DFT results

La2WN4 (Fddd), (010) surface, 13.3 Å film by BEEF-vdW → IP 4.5 eV